DFT results

crystal & case & functional & remark & result \\
\hline
α-cristobalite SiO2(101) with 2.4 OSiMe3 and 2.4 OH per nm² & etch step (*O)Si(CH3)3 + HF(g) + HF(g) → *OH + HF(g) + SiF(CH3)3(g) (HF breaking the last Si-O back bond, with a second HF as the proton's relay), 1.63 nm² cell & HSE06-D3(BJ)//r2SCAN+rVV10 & not checked against measurements & co-adsorption energy of both molecules before reaction (negative if bound) -1.22 eV; net reaction energy including product desorption, relative to the separated reactants -0.31 eV; final-state energy before desorption, relative to the separated reactants -1.13 eV; energy to desorb both gaseous products 0.82 eV \\
H-terminated Si(100)-(2×1), one H per dimer atom & etch step (*Si)2(*SiH)Si(OH) + H2O(g) + H2O(g) → (*Si)2Si(OH)2 + *SiH2 + H2O(g) (H2O breaking the Si-Si dimer bond, with a second H2O as the proton's relay), cell area 1.18 nm² & ωB97M-V//r2SCAN+rVV10 & not checked against measurements & co-adsorption energy of both molecules before reaction (negative if bound) -0.83 eV; net reaction energy including product desorption, relative to the separated reactants -1.16 eV; final-state energy before desorption, relative to the separated reactants -1.41 eV; desorption energy of the volatile product 0.25 eV \\